First-principles data

* MnFeRhSi (space group F-43m): PBEsol (remark: doubtful: the cell and its end members may not have kept one structure) formation energy referenced to the Fm-3m phases of MnFe2Si and MnRh2Si 43.47 meV atom⁻¹